Calculated properties

* barite-type strontium tetrafluoroberyllate: DFT (r2SCAN) density 3.94 g/cm³, energy above competing phases 12 meV/atom, cohesive energy 5.41 eV/atom
* rhombohedral Sc$_2$Te$_2$S in R-3m: DFT (r2SCAN) volume 27.0 Å³ per atom